DFT results

Task: estimate the HSE06 ΔSCF on r²SCAN geometries result for Ca on Ga's site next to interstitial Li in wurtzite GaN in P63mc (charge 0, atom: Li with 3 N at 1.85 to 1.94 Å and 6 Ga at 2.26 to 2.44 Å, part of the defect) (remark: such values missed their lab check, which had only other elements).
Answer: core-level Li 1s binding-energy shift (relative to Li on Ga's site at charge -2) 3.08 eV

Task: estimate the PBEsol ΔSCF on r²SCAN geometries result for Li_Ga–Va_O in monoclinic gallium oxide (charge 0, on the O site with 3 Ga at 1.84 to 1.94 Å and the Ga site with 4 O at 1.84 to 1.87 Å, atom: Li with 3 O at 1.79 to 1.82 Å, part of the defect) (remark: such values missed their lab check, which had only other elements).
Answer: core-level Li 1s binding-energy shift (relative to Li on Ga's site at charge -2) 0.44 eV

Task: estimate the PBEsol ΔSCF on r²SCAN geometries result for Li_Zn–Va_Se in zinc selenide (ZnSe) (charge -1, atom: Li with 3 Se at 2.47 Å, part of the defect) (remark: such values missed their lab check, which had only other elements).
Answer: core-level Li 1s binding-energy shift (relative to Li on Zn's site at charge -1) 0.86 eV

Q: What does PBEsol ΔSCF on r²SCAN geometries give for B on Be's site next to Li on Be's site in wurtzite BeO in P63mc (charge 0, atom: Li with 4 O at 1.80 to 1.86 Å, part of the defect) (remark: such values missed their lab check, which had only other elements)?
A: The core-level Li 1s binding-energy shift (relative to Li on Be's site at charge -1) is 0.78 eV.

Q: What does r²SCAN ΔSCF give for Sn_Hf–Li_i in m-hafnium oxide (charge +1, atom: Li with 5 O at 1.83 to 2.22 Å, 1 Sn at 2.41 Å and 1 Hf at 2.62 Å, part of the defect) (remark: such values missed their lab check, which had only other elements)?
A: The core-level Li 1s binding-energy shift (relative to Li on Hf's site at charge -3) is 1.20 eV, the initial-state part of the Li 1s shift (relative to Li on Hf's site at charge -3) is 1.86 eV and the final-state (screening) part of the Li 1s shift (relative to Li on Hf's site at charge -3) is -0.66 eV.